DFT results

formula	case	method	result
protonolysis channel of the gas-phase InCl3 + (CH3)2NNH2 reaction leading to In(CH3N(CH3)NH)Cl2 + HCl	-	ωB97X-D3(BJ)	In-N distance (new bond in the first product) 2.03 Å; In-N Mayer bond order (new bond in the first product) 1.10; Hirshfeld charge on the In in the first product 0.62 e; H-Cl distance (new bond in the second product) 1.28 Å; H-Cl Mayer bond order (new bond in the second product) 0.99
third transition state for In–N bond cleavage in In(OH)$_2$(H$_2$O)-NH$_2$ (InN cluster model) by H$_3$PO$_4$ in water	3 further explicit waters, etchant at 1 mol/L, a path on which the metal first binds the new group; at this point: In-N breaks	B3LYP-D4/C-PCM	In-N distance (bond to the leaving group) 2.899 Å; magnitude of the imaginary frequency 164 cm-1